Computed values

[PBEsol] W-Ni-Ga compound WNiGa (P-62m, #189): formation energy = 0.06 eV/atom